Calculated properties

We ran r2SCAN+rVV10 on Cs3Ag3As2 (R-3m) and found that its enthalpy of formation is -0.44 eV atom⁻¹.